Simulation summary

methylated amorphous SiO2 with 2.8 Si-CH3/nm² and 1.4 OH/nm² (model of SiOCH), reaction O-[C3H9Si]* + RuCp2 → O-Ru(C5H5)* + [C3H9Si]C5H5 (RuCp2 = bis(cyclopentadienyl)ruthenium) at a full inhibitor layer of (dimethylamino)trimethylsilane (bound by SiMe3(NMe2) + H* → SiC3H9* + C2H7N; 0.7 per nm²), 1.45 nm² cell, gas at 10 Pa
functional: transition-state theory on r2SCAN+rVV10
remark: not checked against measurements; a higher saddle may lie on the way; from a constrained structure, not a true saddle; one patch of a glass that a learned potential made; the slab may have a lower form; with estimated vibrations
log10 of the net rate per site in s⁻¹ at 150 °C, ignoring competing reactions: -35.6
log10 of the net rate per site in s⁻¹ at 250 °C, ignoring competing reactions: -28.7
log10 of the net rate per site in s⁻¹ at 350 °C, ignoring competing reactions: -24.2